First-principles data

| Crystal | Space group | Case | Method | Remark | Equilibrium activation energy Q for diffusion via V vacancies in the V-rich limit, measured from its lowest-energy site [eV] | Activation energy for V-vacancy-mediated diffusion at equilibrium under N-rich conditions, referenced to the most stable site [eV] |
|---|---|---|---|---|---|---|
| VN (vanadium mononitride) | P-6m2 | Co solute, element-rich limits at μ_i = μ_i(pure element) or where a vacancy formation energy reaches zero, other compounds neglected | r²SCAN | this method missed its lab check | 6.58 | 3.87 |
| V2N | P-31m | dissolved W, rich limits set by the pure elements or spontaneous vacancies, ignoring other compounds | optB86b-vdW on r2SCAN geometries | the same calculation in r2SCAN missed its lab check; this route is in doubt | 5.89 | 4.25 |